InGaZnO4 (amorphous, low density, 5.53 g/cm³), Ga atom (bonded to 4 O; 3.86 Å from the defect) at an O vacancy holding one H (charge +1; as H on metal; the missing O was bonded to 2 In, 1 Ga and 1 Zn; nearest metals Ga at 1.7 Å, Zn at 2.0 Å, In at 2.6 Å, In at 2.9 Å and Ga at 3.2 Å) by r²SCAN (remark: not checked against measurements; a learned potential made the glass; without the cell's charged background, about 0.2 eV higher per unit of positive charge; with the core hole its sign may differ) → Ga 1s binding energy shift in the initial-state approximation, relative to the Ga mean in the pristine film 0.03 eV, Ga 1s binding energy shift in the initial-state approximation, relative to the same atom without the defect -0.12 eV